First-principles data

Formula & Space group & Theory & Calculated band gap [eV] \\
\hline
triclinic AlGa₂MnO₆ & P-1, triclinic & HSE06 & 3.29 \\